Calculated properties

At the transition-state theory on r²SCAN+rVV10 (no better than guessing on published processes) level, the initial uptake of tetrakis(dimethylamido)hafnium after the inhibitor hexamethyldisilazane (100 Pa; a full layer wherever it stays) on Ru(0001) (clean) vs. a-HfO₂ (6.7 OH nm⁻²) (precursor at 10 Pa) (remark: this method missed its lab check on sticking probabilities; first steps on ideal surfaces, not a film's selectivity; one patch of a glass that a learned potential made; this approach missed its lab check on selectivity) shows a log10 of the Ru(0001)/HfO₂ uptake rate ratio at 150 °C of -5.3, a log10 of the Ru(0001)/HfO₂ uptake rate ratio at 250 °C of -6.3 and a log10 of the Ru(0001)/HfO₂ uptake rate ratio at 350 °C of -7.0.